DFT results

amorphous phase of InGaZnO4 (270 K/ps quench), O atom (of a hydroxyl; neighbours Zn at 2.09 Å (which has 4 O), In at 2.18 Å (5 O), In at 2.23 Å (5 O); H at 1.027 Å; 1.03 Å from the defect) at interstitial H (charge +1; as a hydroxyl; nearest metals In at 2.4 Å, In at 2.6 Å, Zn at 2.8 Å, Zn at 2.8 Å and Ga at 2.8 Å); r2SCAN ΔSCF (remark: a learned potential made the glass; without the cell's charged background, about 0.2 eV higher per unit of positive charge); XPS chemical shift ΔE_b of the O 1s level relative to its mean in the defect-free film: 1.27 eV